DFT results

rock-salt TaC (001), film 8.9 angstroms in thickness | r2SCAN meta-GGA | computed band gap 0.0 eV